According to r2SCAN, Li2 O9 Si4 (P21/c) has a signed distance to the hull of all other phases (positive above) of 25 meV per atom. At the r2SCAN level, hcp Cu (P63/mmc) (no spin) shows a heat of formation of 0.0 eV/atom. At the HSE06 level, Be1 Mg1 Se2 (I-42d) shows a cell volume per atom of 21 Å^3/atom. At the HSE06 level, alpha-Bi2Ti4O11 shows a computed direct gap E_g^dir of 3.95 eV. According to r2SCAN+rVV10, O21 Y10 (P1) has a shear modulus of elasticity of 64 GPa and a Young's modulus of elasticity of 168 GPa. According to G0W0 with spin-orbit coupling, NaAg3Bi3AuCr16O56 (I4) has a computed E_gap of 2.1 eV. According to r2SCAN, Hf2 La2 O7 (P21) has a magnetization M of 0.0 μB/atom. According to HSE06, Cd1 N2 Sn1 (Pna21) has a computed E_gap of 0.9 eV.